harmonic transition-state theory on r2SCAN+rVV10//rev-vdW-DF2 run on the reaction RuH* → Ru* + H* on Ru(0001) (remark: the same calculation in rev-vdW-DF2 missed its lab check on barriers) finished: decadic logarithm of the forward rate coefficient in s⁻¹ at 200 °C = 11.7, decadic logarithm of the forward rate coefficient in s⁻¹ at 300 °C = 12.0, decadic logarithm of the forward rate coefficient in s⁻¹ at 400 °C = 12.2, log10(k_rev/s⁻¹) at 300 °C, per site at unit coverages = 10.0
harmonic transition-state theory on rev-vdW-DF2 run on CH2* + O* → CH* + OH* on Mo(110) (remark: this method missed its lab check on barriers) finished: log10 of the site-normalized forward rate constant in s⁻¹ at unit coverages, 200 °C = 1.4, log10 of the site-normalized forward rate constant in s⁻¹ at unit coverages, 300 °C = 3.3, log10 of the site-normalized forward rate constant in s⁻¹ at unit coverages, 400 °C = 4.7, log10(k_rev/s⁻¹) at 300 °C, per site at unit coverages = 7.2
harmonic transition-state theory on rev-vdW-DF2 run on conversion of surface-bound Ir(CO)3 and AlH3Cl into surface-bound IrH(CO)3 and AlH2Cl on Ir(111) (remark: this method missed its lab check on barriers; a bond is so stretched that an adsorbate may be little more than its pieces; an earlier saddle may be higher) finished: log10 of the site-normalized forward rate constant in s⁻¹ at unit coverages, 200 °C = 9.7, log10 of the site-normalized forward rate constant in s⁻¹ at unit coverages, 300 °C = 10.3, log10 of the site-normalized forward rate constant in s⁻¹ at unit coverages, 400 °C = 10.7, log10(k_rev/s⁻¹) at 300 °C, per site at unit coverages = 11.9
harmonic transition-state theory on optB88-vdW//rev-vdW-DF2 run on surface reaction SiCl_ads + H_ads → HCl_ads + Si_ads on Cu(111) (remark: the same calculation in rev-vdW-DF2 missed its lab check on barriers; only an estimate, as no saddle converged) finished: log10 of the site-normalized forward rate constant in s⁻¹ at unit coverages, 200 °C = -1.8, log10 of the site-normalized forward rate constant in s⁻¹ at unit coverages, 300 °C = 0.8, log10 of the site-normalized forward rate constant in s⁻¹ at unit coverages, 400 °C = 2.7, log10(k_rev/s⁻¹) at 300 °C, per site at unit coverages = 10.7
harmonic transition-state theory on r2SCAN+rVV10//rev-vdW-DF2 run on surface reaction CH3C(O)NC_ads → CH3CO_ads + CN_ads over Rh(111) (remark: the same calculation in rev-vdW-DF2 missed its lab check on barriers; the slab's lower magnetic state isn't used) finished: decadic logarithm of the forward rate coefficient in s⁻¹ at 200 °C = 2.1, decadic logarithm of the forward rate coefficient in s⁻¹ at 300 °C = 3.9, decadic logarithm of the forward rate coefficient in s⁻¹ at 400 °C = 5.1, log10(k_rev/s⁻¹) at 300 °C, per site at unit coverages = 4.4
harmonic transition-state theory on rev-vdW-DF2 run on the reaction SiCl(CH3)2* → SiClCH3* + CH3* on W(110) (remark: this method missed its lab check on barriers; further bonds break past the saddle) finished: decadic logarithm of the forward rate coefficient in s⁻¹ at 200 °C = 7.5, decadic logarithm of the forward rate coefficient in s⁻¹ at 300 °C = 8.4, decadic logarithm of the forward rate coefficient in s⁻¹ at 400 °C = 9.1, log10(k_rev/s⁻¹) at 300 °C, per site at unit coverages = 7.1